DFT results

vdW-DF2 run on Zr3Y in P6_3/mmc (remark: doubtful: it includes the strain energy of another functional's geometry) finished: formation energy per atom = 0.1 eV/atom